First-principles data

Within PBEsol on r²SCAN geometries, Re_W in tetragonal WSi₂ (space group I4/mmm) (Δμ_i ≤ 0 and vacancy E_f ≥ 0 as the only bounds on the rich limits, no limits from other compounds) (remark: not checked against measurements; may not be converged with the cell's size) is found to have a heat of solution of bulk rhenium at the W-rich limit of 0.11 eV and a heat of solution of bulk rhenium at the Si-rich limit of -1.23 eV.
Within DFT (r2SCAN), Pt_Ni in orthorhombic Ni₂Si (space group Pnma) (most stable of the symmetry-inequivalent sites, chemical-potential limits from the pure elements or the onset of spontaneous vacancies, other compounds neglected) (remark: not checked against measurements) is found to have a heat of solution of bulk platinum at the Ni-rich limit of 0.11 eV and a heat of solution of bulk platinum at the Si-rich limit of -0.68 eV.
Auᵢ in hexagonal TiB₂ (space group P6/mmm) was studied in PBEsol on r²SCAN geometries (remark: not checked against measurements; may not be converged with the cell's size; it pushes an atom of B off its site), where its heat of solution of Au from bulk gold equals 11.22 eV.
Within DFT (r2SCAN), Clᵢ in tetragonal IrO₂ (space group P4₂/mnm) (ground-state site, kick-out geometry with Cl on the O site, Cl neighbors: 3 Ir and 2 O, matrix O shifted off-lattice, Cl source gas: Cl₂) (remark: not checked against measurements) is found to have a solution energy without ZPE correction of 6.14 eV and an E_sol (with ZPE) of 6.19 eV.
Interstitial F in RuO2 (space group P42/mnm) (most stable site, F taken from F2 gas) was studied in RPBE on rescaled r²SCAN geometries (remark: not checked against measurements; run without spin, though r2SCAN would give the crystal moments), where its solution energy without ZPE correction equals 2.24 eV and its energy of solution corrected for zero-point vibrations using r2SCAN frequencies equals 2.29 eV.
Ti_Zr in orthorhombic ZrSi₂ (space group Cmcm) (Δμ_i ≤ 0 and vacancy E_f ≥ 0 as the only bounds on the rich limits, no limits from other compounds) was studied in optB86b-vdW on r²SCAN geometries (remark: not checked against measurements), where its heat of solution of bulk titanium at the Zr-rich limit equals 0.57 eV and its heat of solution of bulk titanium at the Si-rich limit equals -1.44 eV.
Ca_Pt in cubic PtAl₂ (space group Fm3̄m) was studied in DFT (r2SCAN) (remark: not checked against measurements), where its Ca impurity formation energy, referenced to bulk Ca and bulk Pt equals 3.85 eV.
Within PBEsol on r²SCAN geometries, Y_Ti in cubic TiC (space group Fm3̄m) (remark: not checked against measurements) is found to have an Y impurity formation energy, referenced to bulk Y and bulk Ti of 3.44 eV.
Ge_B in hexagonal NbB₂ (space group P6/mmm) was studied in DFT (r2SCAN) (remark: not checked against measurements; the ideal crystal is unstable in this method), where its Ge impurity formation energy, referenced to bulk Ge and bulk B equals 4.65 eV.
One HF molecule in a-GeSe₂ (energetically preferred site in one glass model, centered 3.02 Å from the nearest atom of the unperturbed network, closest approach H–Se at 2.25 Å) was studied in PBE0-D3(BJ) on r²SCAN+rVV10 geometries (remark: not checked against measurements; a learned potential made the glass), where its solution energy E_sol (gas-phase reference, negative = bound) equals -0.37 eV.
Within PBEsol on r²SCAN geometries, La_Nb in cubic Nb (space group Im3̄m) (remark: not checked against measurements) is found to have a heat of solution of La from bulk lanthanum of 1.65 eV.
Be_N in tetragonal TiTaN₂ (space group I4₁/amd) (alloy with an ordered atomic arrangement) was studied in optB86b-vdW on r²SCAN geometries (remark: not checked against measurements), where its heat of solution of beryllium (references: bulk Be, N₂) equals 4.13 eV.
Within PBEsol on r²SCAN geometries, an extra Pb atom in hydrogenated amorphous silicon nitride (SiN:H) with 20% H (charge +1, Fermi level at mid-gap, mean over cells' lowest sites) (remark: not checked against measurements; the glass is a bond-switching model; the guest binds to a flaw of the glass in some cells) is found to have a heat of solution relative to bulk Pb of 2.05 eV and a solution energy referenced to the isolated Pb atom of -1.30 eV.
Within RPBE on rescaled r²SCAN geometries, O trapped at a vacancy of C in cubic NbC (space group Fm3̄m) (O coordinated by 6 Nb, vacancy formation energy included, O referenced to O₂ gas and removed C to elemental C) (remark: not checked against measurements; the defect's cell may have distorted, which slightly raises its energy) is found to have a solution energy without ZPE correction of -2.31 eV and an energy of solution corrected for zero-point vibrations using r2SCAN frequencies of -2.30 eV.
Clᵢ in orthorhombic RhSi (space group Pnma) (preferred site, Cl chemical potential from Cl₂(g)) was studied in RPBE on rescaled r²SCAN geometries (remark: not checked against measurements), where its solution energy without ZPE correction equals 5.11 eV and its energy of solution corrected for zero-point vibrations using r2SCAN frequencies equals 5.15 eV.
tungsten interstitial in amorphous HfAl₂O₅ (charge q = +4, E_F − E_VBM = E_g/2, mean of the per-cell minimum-energy sites) was studied in DD-PBE0 on r²SCAN geometries (remark: not checked against measurements; a learned potential made the glass), where its solution energy referenced to the isolated W atom equals -6.21 eV.